Simulation summary

| Formula | Case | Theory | Interatomic distance of the newly created Ge-Si bond in the reaction product [Å] | Interatomic distance of the newly created H-Si bond in the reaction product [Å] |
|---|---|---|---|---|
| otherwise H-covered cubic SiC(001)-2×1 (3C polytype) | reaction GeH4(g) → GeH3* + H* (dissociative adsorption) at the two atoms of one dimer (bare Si and bare Si), 1.52 nm² simulation cell | r2SCAN+rVV10 | 2.40 | 1.49 |